Computed values

compound & symmetry & theory & remark & onset of direct absorption at 1 per μm [eV] & calculated onset above band gap [eV] & onset of direct absorption at 10 per μm [eV] & direct absorption at 589 nm [per μm] & efficiency of an ideal solar cell 0.5 μm thick by direct absorption [%] \\
\hline
KNaBi$_2$Ti$_4$O$_{12}$ & Amm2, No. 38 & r²SCAN shifted to the HSE06 gap & - & 4.54 & 0.56 & 4.90 & 0.00 & 0.0 \\
FrSm(SeO$_4$)$_2$ & P$\bar{3}$, No. 147 & r²SCAN shifted to the HSE06 gap & 4f levels left out & 6.66 & 0.51 & 7.26 & 0.00 & 0.0 \\
LuScO$_3$ (lutetium scandate) & P6$_3$/mmc, No. 194 & r²SCAN shifted to the HSE06 gap & - & 5.72 & 0.93 & 6.86 & 0.00 & 0.0 \\
C8H4BrNO3 & Pna21 & r²SCAN+rVV10 shifted to the HSE06 gap & - & 3.58 & 0.00 & 3.61 & 0.00 & 1.0 \\
Ba4HfO6 & R-3c & r²SCAN shifted to the HSE06 gap & - & 4.85 & 0.34 & 4.99 & 0.00 & 0.0 \\
Tl$_2$HgZnCl$_6$ & C2/m, No. 12 & r²SCAN+rVV10 shifted to the HSE06 gap & - & 3.53 & 0.67 & 4.27 & 0.00 & 1.0 \\
NaK$_2$AsO$_4$ & P2$_1$/m, No. 11 & r²SCAN shifted to the HSE06 gap & - & 6.16 & 0.65 & 6.63 & 0.00 & 0.0 \\
CoCrO$_4$H$_2$ & P$\bar{3}$m1, No. 164 & r²SCAN+U shifted to the HSE06 gap & - & 3.80 & 0.06 & 4.12 & 0.00 & 0.3 \\
N3H13S2O8 & C2/c & r²SCAN+rVV10 shifted to the HSE06 gap & - & 8.85 & 1.38 & 9.50 & 0.00 & 0.0 \\
C2H6AlCl3Te & Pbcm & r²SCAN+rVV10 shifted to the HSE06 gap & - & 5.13 & 0.17 & 6.00 & 0.00 & 0.0 \\
LiGa(BO$_3$)(OH)·H$_2$O & Cc, No. 9 & r²SCAN+rVV10 shifted to the HSE06 gap & - & 6.88 & 0.41 & 7.61 & 0.00 & 0.0 \\
Ba$_2$CaS$_2$I$_2$ & I4/mmm, No. 139 & r²SCAN+rVV10 shifted to the HSE06 gap & - & 3.90 & 0.08 & 4.70 & 0.00 & 0.1 \\
KSnF$_3$ (potassium trifluorostannate(II)) & P$\bar{1}$, No. 2 & r²SCAN shifted to the HSE06 gap & - & 4.63 & 0.34 & 4.87 & 0.00 & 0.0 \\
K(NH3)2Cl & C2/c & r²SCAN+rVV10 shifted to the HSE06 gap & - & 6.07 & 0.08 & 6.89 & 0.00 & 0.0 \\
Li$_6$NiFe(CO$_3$)$_2$(PO$_4$)$_2$ & Pm, No. 6 & r²SCAN+U shifted to the HSE06 gap & - & 5.43 & 1.97 & 5.69 & 0.00 & 0.0 \\
C$_{26}$H$_{32}$N$_{10}$NiS$_2$ & P$\bar{1}$, No. 2 & r²SCAN+rVV10 shifted to the HSE06 gap & - & 5.11 & 0.15 & 5.43 & 0.00 & 0.0 \\
K$_2$PtRh$_2$O$_6$ & C2/m, No. 12 & r²SCAN shifted to the HSE06 gap & - & 3.41 & 0.23 & 3.51 & 0.00 & 1.5 \\
C$_{12}$H$_{16}$CaCl$_2$N$_4$O$_4$ & C2/c, No. 15 & r²SCAN+rVV10 shifted to the HSE06 gap & - & 4.88 & 0.04 & 5.00 & 0.00 & 0.0 \\
Ac$_3$O$_4$At & P4/mmm, No. 123 & r²SCAN shifted to the HSE06 gap & - & 3.71 & 0.21 & 4.92 & 0.00 & 0.5 \\
LuTa3O9 & P21/m & r²SCAN shifted to the HSE06 gap & - & 5.12 & 0.15 & 5.29 & 0.00 & 0.0 \\
Na$_2$SiO$_2$(OH)$_2$·5H$_2$O & P2$_1$, No. 4 & r²SCAN+rVV10 shifted to the HSE06 gap & - & 7.29 & 0.64 & 8.16 & 0.00 & 0.0 \\
MnPaI$_6$ & C2/m, No. 12 & r²SCAN+U+rVV10 shifted to the HSE06 gap & - & 4.09 & 1.14 & 4.31 & 0.00 & 0.7 \\
AlNb(PO$_4$)$_2$(SO$_4$) & Cc, No. 9 & r²SCAN shifted to the HSE06 gap & - & 4.52 & 0.16 & 4.76 & 0.00 & 0.0 \\
Cu$_2$Mn$_3$O$_8$ & C2/m, No. 12 & r²SCAN+U shifted to the HSE06 gap & - & 3.08 & 0.21 & 3.72 & 0.00 & 3.5 \\